Simulation summary

Q: What does r²SCAN give for PbBiTe2 in R-3m?
A: The net spin moment is 0.00 μB/atom.

Q: What does r²SCAN give for GeSi4C5 in Imm2?
A: The calculated smallest direct gap is 1.71 eV.